Simulation summary

PBEsol on rescaled r²SCAN geometries (VASP) gives interstitial helium at a coherent (111) twin boundary in gallium monophosphide in F-43m, #216 (rotation-type twin, q=0, relative to the lowest-energy bulk site) (remark: not checked against measurements) a site energy at 0.1 Å from the fault center toward the anion face, next to 3 Ga and 3 P of -0.208 eV.
r²SCAN+rVV10 on rescaled PBEsol geometries gives the solute element Au at the (110)-oriented free surface of molybdenum in Im-3m, #229 (unreconstructed vicinal (5 4 -1) surface, steps along [1-11], terrace width 11.5 Å, one Au per 8.1 Å of step length, relative to Au substituting for a surface-layer Mo atom at the terrace center) (remark: not checked against measurements) an E_site (solute replacing Mo at the step edge) of -0.31 eV, a site energy E_site of an impurity substituting for an outermost-layer Mo atom at the bottom of the step of 0.76 eV, a site energy E_site as an adatom attached to the step edge (bulk reference for the extra host Mo atom) of -0.26 eV and a site energy as a terrace adatom (extra Mo atom referenced to the bulk) of 0.15 eV.
PBEsol on rescaled r²SCAN geometries (VASP) gives interstitial copper at a coherent (111) twin boundary in boron monophosphide in F-43m, #216 (rotation-related twin domains, q = +1, E − E_bulk, with E_bulk at its most stable bulk site on the polar boundary's lower-energy side) (remark: not checked against measurements; uncertain by about 0.005 eV from the potential step across the fault) a defect site energy at a distance of 2.3 Å from the central plane of the fault in the cation-face direction (coordination: 4 B) of 0.043 eV and a site energy at 3.0 Å from the fault center toward the anion face, next to 4 B of -0.001 eV.